DFT results

formula  space group  case  functional  calculated band gap [eV]
Na$_2$BrI  R$\bar{3}$m  P2/m ordering, 50% unlike pairs  DFT-r2SCAN  4.1
Be2Cd2Se3Te  C2  -  HSEsol  2.3
Al$_4$In$_2$N$_3$P$_3$  Cm  -  DFT-HSE06  0.6
Ga$_2$TeSe$_2$  P1  +1.2% (001) biaxial strain  mBEEF  1.6